| Formula | Space group | Theory | Remark | Energy relative to the P4/mmm order [meV/atom] |
|---|---|---|---|---|
| V6MnCo | Amm2 | HSE06 | doubtful: it includes the strain energy of another functional's geometry | 3.382 |
| intermetallic LaAg2AlPb | I4_1/amd, No. 141 | N12 | doubtful: it includes the strain energy of another functional's geometry | -13.59 |